* PtSeO4 [I-4], on the lattice of PtSO4: B1WC calculated direct band gap 3.042 eV
* lithium iridium bismuth oxide LiIrBi2O6 [R3, No. 146]: TM calculated bandgap 0.00 eV
* cesium rubidium sodium arsenide CsRb2Na3As2 [R-3m, No. 166]: r2SCAN V/N 38.2 Å³/atom
* Co-Ni-Ga-Hg compound Co2Ni2Ga3Hg [Fmmm, No. 69]: r2SCAN ΔE_f -0.04 eV atom⁻¹
* Ag2Ga2TeSe3 [C2]: HSE12s calculated bandgap 1.45 eV
* potassium gallium oxide KGaO2 [P63/mmc, No. 194], at the lattice parameters of KScO2: r2SCAN (remark: without LO-TO splitting) highest optical phonon frequency at Γ 528 1/cm
* Ti-Nb compound Ti2Nb3 [R-3m, No. 166]: HSE06 calculated bandgap 0.00 eV
* Mn-Al compound MnAl [Pm-3m, No. 221], -1% (111) biaxial strain: PBEsol+DMFT largest long-lived d-shell local moment in the paramagnetic state 2.424 Bohr magnetons, maximum instantaneous local moment of a d shell 2.872 Bohr magnetons
* hcp Rh [P63/mmc, No. 194], pressurized to 12 GPa: HSE06 near-Fermi-level density of states (DOS, window half-width ≈ 0.2 eV) 1.238 states/eV per atom
* B3 ZnO, -2.4% uniaxial deformation along [110]: Tersoff (force field) lowest ω_opt(Γ) (< 0 if imaginary) 644.0 1/cm
* Nb-Ru-Al compound NbRuAl2 [P4/mmm, No. 123]: PBEsol ΔE_f -0.48 eV atom⁻¹
* YZn3N3 [P63/mmc]: PBEsol average electron effective mass 0.13 m_e
* 1T-PtS2, +3% (10-10) biaxial strain: HSE06+D3 lowest ω_opt(Γ) (< 0 if imaginary) 313.9 1/cm
* Nb-Ru-Al compound NbRuAl [Cmcm, No. 63]: MACE-MPA-0 (machine-learned potential) (remark: without LO-TO splitting) highest optical phonon frequency at Γ 421 1/cm
* Mg3BN3 [P4/mmm, No. 123]: PBEsol calculated bandgap 0.19 eV
* Au-Cu compound Au2Cu3 [I4/mmm, No. 139], pressurized to 3 GPa: r2SCAN cell parameter a 3.055 angstrom, cell parameter along the c axis 14.63 angstrom, ρ 14.22 g/cm^3, average distance from each atom to its closest neighbor 2.578 angstrom, d_min(Cu–first shell) 2.482 angstrom, maximum first-shell bond length around copper 3.055 angstrom